Simulation summary

Crystal; Functional; Remark; Result
diffusion of sulfur in bulk rhodium; RPBE; the same calculation in r2SCAN missed its lab check; diffusion activation energy Q, including any defect formation 2.07 eV
GB diffusion of H in the Σ5 (210)[001] symmetric tilt GB of fcc Ir; GGA-PBEsol; the same calculation in r2SCAN missed its lab check; "activation energy for diffusion along [001] (including any defect formation energy) 0.52 eV; activation energy for diffusion along [1-20] (including any defect formation energy) 0.60 eV; activation energy in the easiest direction minus the bulk value 0.09 eV; Qgb − Qv + E_seg (minimum over directions, E_seg < 0 for segregation) -0.79 eV"
F diffusion along the Σ3 (111)[1-10] symmetric tilt grain boundary in fcc Cu; RPBE; the same calculation in r2SCAN missed its lab check; "activation energy for diffusion along [1-10] (including any defect formation energy) 1.02 eV; activation energy for diffusion along [11-2] (including any defect formation energy) 1.02 eV; activation energy in the easiest direction minus the bulk value -0.02 eV; Qgb − Qv + E_seg (minimum over directions, E_seg < 0 for segregation) -0.02 eV"
N impurity diffusion in bulk bcc-W; RPBE; the same calculation in r2SCAN missed its lab check; diffusion activation energy Q, including any defect formation 0.68 eV